Au1 Cu4 La1 (space group F$\bar{4}$3m) / PBEsol / bulk modulus K: 123 GPa
TaCoSi (space group F-43m) / SevenNet-l3i5 (machine-learned potential) / bulk modulus K: 173 GPa
MnRh2Sb (space group I4/mmm) / SevenNet-0 (machine-learned potential) (remark: doubtful: it relaxed to a cell whose proportions differ from the given one's by over 8%) / bulk modulus K: 166 GPa
Cu4ZnPb (space group P-1) / PET-OMat-S (machine-learned potential) / bulk modulus K: 73 GPa
Co3 Hf2 Zn1 (space group P$\bar{3}$m1) / SevenNet-0 (machine-learned potential) / bulk modulus K: 162 GPa
Pt1 Ru7 (space group P$\bar{6}$m2) / MACE-MPA-0 (machine-learned potential) / bulk modulus K: 330 GPa
As1 Lu1 Pt5 (space group P4/mmm) / PBEsol / bulk modulus K: 209 GPa
O1 P1 U1 (space group P4/nmm) / r²SCAN (remark: doubtful) / bulk modulus K: 127 GPa
Pb3HgSSe3 (space group Cm) / PBEsol / bulk modulus K: 34 GPa
Fe1 Mn4 Ni4 Pt1 (space group P4/m) / PBEsol / bulk modulus K: 174 GPa
Ga1 Nb6 Pb1 (space group Pm$\bar{3}$) / SevenNet-0 (machine-learned potential) / bulk modulus K: 171 GPa
C1 Ge6 Si5 (space group P3m1) / PET-OMAD-S (machine-learned potential) / bulk modulus K: 83 GPa